Computed values

Ge2S5 in P-1 by r2SCAN+rVV10 → G 7.7 GPa, Young's modulus E 19.1 GPa, Poisson ratio (ν) 0.23, D_calc 2.91 g/cm³, bulk modulus under hydrostatic loading 11.2 GPa, universal anisotropic index 1.9